First-principles data

H-terminated Si(111) (one H per surface Si atom), etch step (*Si)GeCl3 + HCl(g) → *SiH + GeCl4(g) (HCl breaking the last Ge-Si back bond), simulation cell of 1.15 nm² | r2SCAN+rVV10 (remark: its k-points omit Γ, so the gap may be too wide) | highest occupied level of the slab relative to the vacuum level before reaction: -5.73 eV | slab conduction band minimum (CBM) including surface states, relative to vacuum, before reaction: -4.30 eV | highest occupied energy level of the slab relative to vacuum after the reaction step and removal of any gaseous product: -5.05 eV
β-Si₃N₄(0001) surface with 6.0 NH₂ groups and 6.0 NH groups per nm², etch step (*N)2(*NH)SiBr + HF(g) + H2O(g) → (*N)2(*NH)SiF + HBr(g) + H2O(g) (HF replacing Br, with H2O as the proton's relay), simulation cell of 1.50 nm² | r2SCAN+rVV10 | highest occupied level of the slab relative to the vacuum level before reaction: -4.57 eV | slab conduction band minimum (CBM) including surface states, relative to vacuum, before reaction: -0.64 eV | highest occupied energy level of the slab relative to vacuum after the reaction step and removal of any gaseous product: -4.51 eV | bottom of the slab's unoccupied states relative to vacuum at the end of the step, with any evolved gas removed: -0.61 eV